DFT results

[rev-vdW-DF2] hydroxylated (101) face of α-cristobalite SiO2 with 4.9 OH nm⁻² present as single silanols, band of the umbrella of CH3 bonded to O (2 modes per cell) at the reacting site after the step O-Hf(OMe)3* → O-HfH(OMe)2* + H2C=O (earlier: Hf(OMe)4 monomer binds at O-H and loses OMe as MeOH), 1.6 nm² supercell (remark: such values missed their lab check in r2SCAN+rVV10; the product may have lower forms): intensity-weighted harmonic frequency ΣI_iω_i/ΣI_i = 1424 cm^-1
[HSE06] hexagonal La2O3 (space group P-3m1), Co on La's site, net spin 5 μB at charge +1 and 4 μB at charge 0 (remark: the host also self-traps holes; such barriers missed their lab check, and real ones can be far lower): classical activation energy for hole capture at charge 0, from the CC diagram = 0.00 eV, Marcus barrier for hole capture in charge state 0 = 0.00 eV